At the r²SCAN level, NbTi3O8 (space group C2/m) (+1.2% biaxial strain in the (100) plane) shows a longest Nb–X distance (X = first-shell neighbor) of 2.008 Å and a perpendicular strain ε⊥ along the (100) normal of -1.510 %.

At the r²SCAN level, VNb2N3 (space group C2/m) (+2% (001) biaxial strain) shows a longest Nb–X distance (X = first-shell neighbor) of 2.229 Å and a perpendicular strain ε⊥ along the (001) normal of -1.238 %.

At the r²SCAN level, ordered Ta0.5Nb0.5P (space group Pmm2) (-1% (010) biaxial strain) shows a longest Nb–X distance (X = first-shell neighbor) of 2.533 Å and a perpendicular strain ε⊥ along the (010) normal of 0.822 %.

At the GGA-PBE level, CuCo7Nb4 (space group P2/m) (under uniaxial strain of +1.5% in the [001] direction) shows a longest Nb–X distance (X = first-shell neighbor) of 2.999 Å and a mean transverse normal strain of -0.478 %.

According to GGA-PBEsol, NbVO4 (space group P2_1) (under uniaxial strain of +2% in the [100] direction) has a longest Nb–X distance (X = first-shell neighbor) of 2.000 Å and a mean transverse normal strain of -0.731 %.

According to GGA-PBEsol, NbP (space group Pnma) (+3.6% (100) biaxial strain) has a longest Nb–X distance (X = first-shell neighbor) of 2.739 Å and a perpendicular strain ε⊥ along the (100) normal of -2.923 %.

According to GGA-PBE, ordered Ta0.5Nb0.5N (space group Imm2) (under uniaxial strain of +2% in the [001] direction) has a longest Nb–X distance (X = first-shell neighbor) of 2.256 Å and a mean transverse normal strain of -0.401 %.

According to GGA-PBE, WNbVSi6 (space group P2) (-2.4% uniaxial strain along [001]) has a longest Nb–X distance (X = first-shell neighbor) of 2.705 Å and a mean transverse normal strain of 0.434 %.

According to GGA-PBE, NbTaY2O8 (space group P2) (under uniaxial strain of +3% in the [010] direction) has a longest Nb–X distance (X = first-shell neighbor) of 1.994 Å and a mean transverse normal strain of -0.564 %.

At the GGA-PBEsol level, InNbO4 (space group Cmmm) shows a longest Nb–X distance (X = first-shell neighbor) of 2.014 Å.

At the GGA-PBEsol level, Al2Ru3Nb (space group Cmmm) (under uniaxial strain of +3.6% in the [001] direction) shows a longest Nb–X distance (X = first-shell neighbor) of 2.656 Å and a mean transverse normal strain of -1.021 %.

At the GGA-PBEsol level, NbTaAsP (space group Imm2) (-0.8% (100) biaxial strain) shows a longest Nb–X distance (X = first-shell neighbor) of 2.579 Å and a perpendicular strain ε⊥ along the (100) normal of 0.700 %.

According to LDA, Nb2TaHfN4 (space group Pmm2) has a longest Nb–X distance (X = first-shell neighbor) of 2.210 Å.

According to GGA-PBE, Nb3TaC2N2 (space group C2/m) (+4.5% (100) biaxial strain) has a longest Nb–X distance (X = first-shell neighbor) of 2.328 Å and a perpendicular strain ε⊥ along the (100) normal of -3.548 %.

According to LDA, NbAlO4 (space group Cmmm) (under uniaxial strain of +1% in the [001] direction) has a longest Nb–X distance (X = first-shell neighbor) of 1.978 Å and a mean transverse normal strain of -0.317 %.

According to GGA-PBE, R-Nb2O5 (space group C2/m) (+1% biaxial strain in the (001) plane) (remark: doubtful: the pseudopotential, basis or grid may have caused an error) has a longest Nb–X distance (X = first-shell neighbor) of 2.247 Å and a perpendicular strain ε⊥ along the (001) normal of -0.612 %.